Task: estimate the r²SCAN result for yttrium diffusion by exchange with a vacancy in TiB<sub>2</sub> [No. 191] (substitutional on the Ti site, paired with V_Ti) (remark: not checked against measurements; may not be converged with the cell's size).
Answer: solute–vacancy binding energy (positive = attractive) -0.13 eV

Q: What does r²SCAN give for chromium diffusion by exchange with a vacancy in Nb<sub>2</sub>N [No. 162] (substitutional on the Nb site, paired with V_Nb) (remark: not checked against measurements)?
A: The solute–vacancy binding energy (positive = attractive) is 0.25 eV.

Q: What does optB86b-vdW on r2SCAN geometries give for iridium diffusion by exchange with a vacancy in ZrSi<sub>2</sub> [No. 63] (substitutional on the Si site, bound to V_Si, lattice parameters c < a < b) (remark: not checked against measurements)?
A: The solute–vacancy binding energy (positive = attractive) is -0.22 eV.

Task: estimate the optB86b-vdW on r2SCAN geometries result for silicon diffusion by exchange with a vacancy in RuAl [No. 221] (starting from Si_Ru + V_Ru, lowest-energy pair with Si moved to the Al site) (remark: not checked against measurements; the host rearranges differently round the pair and the lone vacancy).
Answer: solute–vacancy binding energy (positive = attractive) 1.09 eV

Q: What does optB86b-vdW on r2SCAN geometries give for Nb migration by the vacancy mechanism in ZrB2 [P6/mmm] (on Zr's site, paired with a vacancy of Zr) (remark: not checked against measurements; may not be converged with the cell's size)?
A: The solute–vacancy binding energy (positive = attractive) is 0.34 eV.

Q: What does optB86b-vdW on r2SCAN geometries give for osmium diffusion by exchange with a vacancy in W<sub>2</sub>C [No. 162] (substitutional on the W site, paired with V_W) (remark: not checked against measurements)?
A: The solute–vacancy binding energy (positive = attractive) is 0.38 eV.

Task: estimate the RPBE on r2SCAN geometries result for Ge migration by the vacancy mechanism in WC [P-6m2] (on C's site, paired with a vacancy of C) (remark: not checked against measurements).
Answer: solute–vacancy binding energy (positive = attractive) 0.21 eV

Task: estimate the RPBE on r2SCAN geometries result for Ge migration by the vacancy mechanism in Mo3Si [Pm-3n] (on Mo's site, paired with a vacancy of Mo) (remark: not checked against measurements).
Answer: solute–vacancy binding energy (positive = attractive) 0.54 eV

Q: What does RPBE on r2SCAN geometries give for tantalum diffusion by exchange with a vacancy in AuAl<sub>2</sub> [No. 225] (substitutional on the Al site, paired with V_Al) (remark: not checked against measurements)?
A: The solute–vacancy binding energy (positive = attractive) is 0.50 eV.

Q: What does PBEsol on r2SCAN geometries give for lithium diffusion by exchange with a vacancy in Ti<sub>2</sub>AlN [No. 194] (substitutional on the Al site, paired with V_Al) (remark: not checked against measurements)?
A: The solute–vacancy binding energy (positive = attractive) is -0.07 eV.

Task: estimate the r²SCAN result for hafnium diffusion by exchange with a vacancy in NbAl<sub>3</sub> [No. 139] (substitutional on the Al site, paired with V_Al) (remark: not checked against measurements).
Answer: solute–vacancy binding energy (positive = attractive) 0.21 eV

Q: What does r²SCAN give for Cd migration by the vacancy mechanism in Mo3Al [Pm-3n] (on Mo's site, paired with a vacancy of Mo) (remark: not checked against measurements)?
A: The solute–vacancy binding energy (positive = attractive) is 1.57 eV.